{"compound": "YWB2", "space_group": "Pnma", "method": "GGA-PBE", "energy of formation [eV/atom]": -0.4}
{"compound": "Fe2InSn3", "space_group": "Fmm2, no. 42", "method": "GGA-PBE", "energy of formation [eV/atom]": 0.0}